{"compound": "gas-phase ion-pair formation e⁻ + IrMeCl3 → IrCl3⁻ + CH3⁺ + e⁻", "method": "CCSD(T)//ωB97X-D3(BJ)", "remark": "not checked against measurements; a ground state's spin is unsure", "thermochemical threshold E_th(0 K) [eV]": 8.61}
{"compound": "the gas-phase dissociative electron attachment e⁻ + TeO → Te + O⁻", "method": "CCSD(T)//ωB97X-D3(BJ)", "remark": "not checked against measurements", "thermochemical threshold E_th(0 K) [eV]": 2.28}
{"compound": "appearance of F⁺ from gaseous TaOF under electron impact (co-products: TaO + 2 e⁻)", "method": "PBE0-D3(BJ)//ωB97X-D3(BJ)", "remark": "not checked against measurements", "thermochemical threshold E_th(0 K) [eV]": 23.37}
{"compound": "dissociative electron attachment to gas-phase CHF2CF2CH2F forming CHF2⁻ and CH2FCF2", "system": "parent molecule: 1,1,2,2,3-pentafluoropropane", "method": "CCSD(T)//ωB97X-D3(BJ)", "remark": "not checked against measurements", "thermochemical threshold E_th(0 K) [eV]": 3.31}
{"compound": "gas-phase dissociative electron attachment e⁻ + GeMe3(NSi2H6) → GeMe3⁻ + NSi2H6", "method": "r2SCAN-D4//ωB97X-D3(BJ)", "remark": "not checked against measurements", "thermochemical threshold E_th(0 K) [eV]": 2.75}
{"compound": "gas-phase ion-pair formation e⁻ + CuCp(thf) → CuCp⁻ + THF⁺ + e⁻", "system": "thf: tetrahydrofuran", "method": "B2GP-PLYP-D3(BJ)//ωB97X-D3(BJ)", "remark": "not checked against measurements; a structure keeps a stray imaginary mode", "thermochemical threshold E_th(0 K) [eV]": 9.72}
{"compound": "gas-phase dissociative ionization e⁻ + MgCpBr → MgCp⁺ + Br + 2 e⁻", "method": "B2GP-PLYP-D3(BJ)//ωB97X-D3(BJ)", "remark": "not checked against measurements", "thermochemical threshold E_th(0 K) [eV]": 10.83}
{"compound": "electron-induced dipolar dissociation of gaseous AuBr3 into Br⁻ and rearranged AuBr2⁺", "method": "B2GP-PLYP-D3(BJ)//ωB97X-D3(BJ)", "remark": "not checked against measurements; a ground state's spin is unsure", "thermochemical threshold E_th(0 K) [eV]": 7.98}
{"compound": "gas-phase dissociative electron attachment e⁻ + GaBr3(NHMe2) → GaBr2(NHMe2) + Br⁻", "method": "ωB97M-V//ωB97X-D3(BJ)", "remark": "not checked against measurements", "thermochemical threshold E_th(0 K) [eV]": 0.58}
{"compound": "gas-phase ion-pair formation e⁻ + Zr(OEt) → Zr⁺ + OEt⁻ + e⁻", "method": "ωB97M-V//ωB97X-D3(BJ)", "remark": "not checked against measurements; an atom's spin-orbit lowering may be too small", "thermochemical threshold E_th(0 K) [eV]": 9.73}
{"compound": "gas-phase ion-pair formation e⁻ + B(vinyl)2 → B(vinyl)⁺ + C2H3⁻ + e⁻", "method": "ωB97M-V//ωB97X-D3(BJ)", "remark": "not checked against measurements", "thermochemical threshold E_th(0 K) [eV]": 11.87}
{"compound": "gas-phase dissociative electron attachment e⁻ + SnH2(iPr) → SnH2 + iPr⁻", "method": "B2GP-PLYP-D3(BJ)//ωB97X-D3(BJ)", "remark": "not checked against measurements", "thermochemical threshold E_th(0 K) [eV]": 1.74}